orthorhombic CoPt₂Cu₄ [Immm, no. 71] by PBEsol → lowest optical-branch frequency at the BZ center (negative for an imaginary mode) 50.63 cm⁻¹